First-principles data

compound & system & method & remark & free energy of the pre-reaction complex with respect to the isolated reactants at 25 °C [kJ/mol] & ΔG‡(TS1) vs. separated reactants (Si–O formation, 25 °C) [kJ/mol] & ΔG of the adduct intermediate with respect to the separate reactants at 25 °C [kJ/mol] & relative Gibbs energy of TS2 at 25 °C (forming H-O, breaking Si-H and O-O, transferring H, separated reactants = 0) [kJ/mol] & G(product complex) − G(separated reactants) at 25 °C [kJ/mol] \\
\hline
oxidation of the Si–H bond in the SiGe cluster model SiH$_2$(GeH$_3$)–H by HO$_2$⁻ in water & multistep oxidation in 1 M etchant with 3 extra explicit solvent waters & r2SCAN-D4/SMD//B3LYP-D4 & this method missed its lab check & 18.5 & 32.5 & 10.3 & 37.8 & -416.0 \\